[HSE06] tetragonal Al₉NbTa₂ (#139), neutral point defect Al_Nb, 48 atoms per supercell: density of states within about 0.4 eV of the Fermi energy = 0.198 states/eV per atom
[r²SCAN-L] tetragonal InPd₆W (#123): density of states within about 0.4 eV of the Fermi energy = 0.684 states/eV per atom